C3Se8 (P-1)
functional: r²SCAN+D3(BJ)
calculated bandgap: 1.21 eV